At the HSE06 with spin-orbit coupling level, Tl4As2S5 (Cm) shows a spin splitting at the bottom of the conduction band with the HSE06 hybrid functional of 242 meV, a HSE06 band gap including spin-orbit coupling of 1.31 eV, a spin splitting at the top of the valence band with the HSE06 hybrid functional of 24 meV, a direct–fundamental bandgap difference ΔE$_{g}$ in HSE06 with SOC of 0.35 eV and a valley splitting at the valence band maximum (HSE06) of 0.000 meV.